Computed values

crystal & system & theory & remark & atoms-in-molecules (AIM) charge on I in the ground state [e] & q$_{Bader}$(I) with the core hole (hole charge included) [e] & ΔN$_{Bader}$ of the adsorbate (core-hole state minus ground state, overestimates charge transfer) \\
\hline
fluorinated anatase TiO2(101), with 5.2 terminal F and 5.2 bridging F per nm² & I atom (in H2ISi; bonded to Si) of reacted SiH2I2 (split into FH2ISi (with F from the slab, with no bond to the surface) and I (on Ti)), coverage 0.86 per nm² & r²SCAN on r²SCAN+rVV10 geometries & other products may be lower & -0.55 & 0.16 & 0.15 \\